{"compound": "L10 FePt", "space_group": "P4/mmm", "system": "(110) surface, 7.6 Å film", "method": "PBEsol", "electron work function [eV]": 5.08}